Compound & Space group & Case & Functional & Result \\
\hline
Hf$_{2}$PtSe$_{3}$Te$_{3}$ & Cm, no. 8 & two-dimensional crystal, 2-layer stack & HSE06+D3 & mean nearest-neighbour (NN) spacing 2.631 Å; thickness between the outermost atoms 10.10 Å; average spacing between adjacent layers 6.458 Å \\
BaRh$_{2}$F$_{12}$ & P-1, no. 2 & two-dimensional crystal, 2-layer stack & r²SCAN+D3(BJ) & mean nearest-neighbour (NN) spacing 1.921 Å; thickness between the outermost atoms 16.23 Å; average spacing between adjacent layers 8.639 Å \\
(10-10)-oriented CaCu$_{2}$Si surface & R-3m, no. 166 & 5.9 Å thick & r²SCAN & mean nearest-neighbour (NN) spacing 2.457 Å; vertical distance between the film's topmost and bottommost nuclei 4.838 Å; minimum interatomic distance 2.273 Å \\
Mg3PtAu2 & P4/mmm & (101) surface, 9.1 Å film & r²SCAN & mean nearest-neighbour (NN) spacing 2.706 Å; vertical distance between the film's topmost and bottommost nuclei 7.921 Å; minimum interatomic distance 2.615 Å \\